Calculated properties

RhPd$_{8}$ [I4/mmm], +1.5% equibiaxial strain in (001) by PBEsol → V/N 15 Å³ per atom
SrPdFeAl$_{5}$ [Imm2] by PBEsol → V/N 18 Å³ per atom